Computed values

Crystal; Space group; Case; Method; Remark; Substitution energy E_sub [eV]
BaZn3Al4; #123; Sn_Al center, 1 in 16; r2SCAN meta-GGA; doubtful; 0.00
Ba5Co5O14; #164; S_O center (site 1 of 3), 1 in 14; r2SCAN meta-GGA; doubtful; 1.76
Ba3Ti2O6; #139; Cd_Ti center, 1 in 6; vdW-DF2; doubtful: it includes the strain energy of another functional's geometry; 2.66
Si7CGe6; #146; Ga_Si center (site 3 of 3), 1 in 14; PET-OMAD-S+D3(BJ) (machine-learned potential); -; 0.24
Pt2Ni3CuAl6; #8; Ga_Pt center (next to 8 Al, 1 Cu, 4 Ni and 1 Pt), 1 in 6; DFT-LDA; doubtful: it includes the strain energy of another functional's geometry; 2.65
LaCu2Al3; #191; Co_Cu center, 1 in 18; DFT (PBEsol); -; -0.02
V5RuSi2; #115; Ge_Si center, 1 in 8; HSE06 hybrid DFT; -; 0.62
Ca5Ir3O12; P-62m; H substituting for O (5-fold site), 1 in 24; BEEF-vdW; doubtful: it includes the strain energy of another functional's geometry; 2.40
Al2PAs; #21; Te_As center (site 1 of 2), 1 in 12; DFT-LDA; doubtful: it includes the strain energy of another functional's geometry; 0.90
D022 VAl3; -; Ag_V center, 1 in 9; PET-OMAD-S (machine-learned potential); -; 1.48
Cd4Hg2S3Se3; Pmm2; I substituting for Se (site 1 of 3), 1 in 6; r2SCAN meta-GGA; -; 1.09
Ta4FeCu; P4/mcc; Al substituting for Fe, 1 in 4; DFT (PBEsol); -; 0.23